We ran DFT-PBEsol on CsCl-type RuV and found that its bulk modulus B is 277 GPa. We ran DFT (r2SCAN) on RaSn (Cmcm) and found that its density ρ is 6.65 g/cm^3, its formation energy ΔEcp relative to the most competing phases is -54 meV/atom, its atomisation energy per atom is 3.07 eV per atom and its Fermi-level density of states is 0.24 per eV per atom. When the WNb3 (210) surface (Fm-3m) is calculated with DFT-PBEsol, the surface energy is 2.90 J m⁻². When the Zn3CuTa2 (11-22) surface (P63/mmc) is calculated with DFT (r2SCAN), the surface energy is 2.17 J m⁻².